Computed values

compound & system & functional & remark & result \\
\hline
low-density a-InGaZnO$_4$ (ρ = 4.75 g/cm³) & O atom (bonded to 1 In and 2 Ga; 2.78 Å from the defect) at interstitial H (charge -1; as a hydroxyl; nearest metals Zn at 2.3 Å, In at 2.6 Å, In at 2.7 Å, In at 2.8 Å and Ga at 2.9 Å) & r2SCAN meta-GGA & such values missed their lab check; a learned potential made the glass; metals trap two of the electrons, and in HSE06 such forms are almost never as stable as charge +1; includes a lasting rearrangement of the glass & C_Q(¹⁷O) 5.54 MHz; asymmetry parameter η of the electric field gradient tensor 0.62 \\
amorphous indium gallium oxide with an atomic In:Ga ratio of 1:5 & O atom (bonded to 3 Ga; 3.00 Å from the defect) at an O vacancy holding one H (charge +1; as H on metal; the missing O was bonded to 1 In and 2 Ga; nearest metals Ga at 1.8 Å, In at 2.2 Å, Ga at 2.3 Å, Ga at 3.4 Å and Ga at 3.7 Å) & r2SCAN meta-GGA & such values missed their lab check; a learned potential made the glass & C_Q(¹⁷O) 5.21 MHz; asymmetry parameter η of the electric field gradient tensor 0.43 \\
a-In–Ga–Zn–O with cation ratio In:Ga:Zn = 4:1:1 & O atom (bonded to 1 In, 1 Ga and 1 Zn; 2.40 Å from the defect) at interstitial H (charge -1; as H on metal; nearest metals Zn at 1.7 Å, Ga at 1.7 Å, Zn at 2.3 Å, Zn at 2.7 Å and Ga at 3.1 Å) & HSE06 on r2SCAN geometries & such values missed their lab check; a learned potential made the glass; usually not the lowest form at this charge & C_Q(¹⁷O) 4.59 MHz \\
amorphous Ga-Zn oxide (Ga:Zn = 1:2) & O atom (bonded to 4 Zn; 3.41 Å from the defect) at an O vacancy (charge 0; the missing O was bonded to 1 Ga and 3 Zn; nearest metals Zn at 1.5 Å, Ga at 1.7 Å, Zn at 2.0 Å, Zn at 3.1 Å and Zn at 3.2 Å) & HSE06 on r2SCAN geometries & such values missed their lab check; a learned potential made the glass & C_Q(¹⁷O) 2.96 MHz \\